DFT results

Within r2SCAN+rVV10, tetragonal HfO₂:Ti (P42/nmc, Ti at 6.25% of cations) (epitaxially strained to the (111) plane of the polar phase at -3% biaxial strain, in its own lowest-energy orientation, single Hf₃₀Ti₂O₆₄ SQS) (remark: the tetragonal cell is distorted, and is tetragonal only on average) is found to have an effective CN of Ti of 4.6, an average bond length lav of Ti of 1.917 Å, an effective CN of Hf of 6.3, an average bond length lav of Hf of 2.117 Å, an effective CN of O of 3.1 and an average bond length lav of O of 2.103 Å.